Simulation summary

crystal  case  functional  remark  minimum O–Y bond length [Å]  longest O-Y bond distance [Å]  O(surface)-Hf(adsorbate) bond distance [Å]
hydroxylated bixbyite Y2O3(111), with 3.1 bridging OH per nm²  surface O atom (bonded to 3 Y, and to Hf of the adsorbate; 0.5 Å below the adsorbate-free surface's top heavy atom) beside the adsorbed product of the step O-H* + HfCl4 → O-HfCl3* + HCl, coverage 0.52 per nm²  r2SCAN+rVV10  the product may have lower forms  2.33  2.47  1.94